{"formula": "Hf2Sn", "sg": "I4/mmm", "xc": "r2SCAN+rVV10", "density of states N(E) averaged over approximately EF ± 0.2 eV [states/eV per atom]": 0.451, "average Fermi velocity [10⁵ m/s]": 3.528}